Simulation summary

rev-vdW-DF2 run on CCHCHCC adsorbed on the Al/Ir-terminated IrAl(110) surface (remark: this method missed its lab check) finished: formation energy with CH₄(g) and H₂(g) as reference states = 6.95 eV
RPBE//rev-vdW-DF2 run on CH₃C(CH₂)C(CH₃)CH₂O on the (101̄5) surface of ruthenium (remark: the same calculation in rev-vdW-DF2 missed its lab check) finished: formation energy relative to CH₄(g), H₂O(g) and H₂(g) = 5.59 eV